## Fe2Co4GaAs in P4/mmm, #123
r2SCAN results
maximum atomic magnetic moment μ_max: 3.13 μB
magnetization: 1.50 T
absolute spin polarisation at the Fermi level: 100 %
energy gain of the FM state over the most stable alternative spin configuration: 236 meV per magnetic atom

## Hf2Rh3Sn3 in P63/mcm, #193
r2SCAN results
remark: the magnetic order is undecided
maximum atomic magnetic moment μ_max: 0.05 μB
magnetization: 0.02 T
absolute spin polarisation at the Fermi level: 11 %
energy gain of the FM state over the most stable alternative spin configuration: 1 meV per magnetic atom

## TbMnC2 in Amm2
r2SCAN results
remark: 4f moments left out
maximum atomic magnetic moment μ_max: 2.52 μB
magnetization: 0.56 T
absolute spin polarisation at the Fermi level: 20 %
energy gain of the FM state over the most stable alternative spin configuration: 24 meV per magnetic atom

## Lu2CoGaO6 in P31m, #157
r2SCAN+U results
remark: the magnetic order is undecided
maximum atomic magnetic moment μ_max: 1.89 μB
magnetization: 0.20 T
absolute spin polarisation at the Fermi level: 100 %
energy gain of the FM state over the most stable alternative spin configuration: 0.0 meV per magnetic atom